DFT results

When the reaction Pt(MeCp)(CH3)2* → Pt(MeCp)(CH3)* + CH3* on Si-terminated PtSi(011) (axes b < a < c) is calculated with rev-vdW-DF2 (remark: the barrier may be far too high, as the path may not begin at the reactant's lowest pose), the Pt-C distance in the transition state (breaking bond) is 2.34 Å, the magnitude of the transition state's imaginary frequency (rigid slab) is 104 cm-1, the net Bader charge on the adsorbate in the transition state is -1.00 e and the zero-point correction to the forward barrier is -0.04 eV.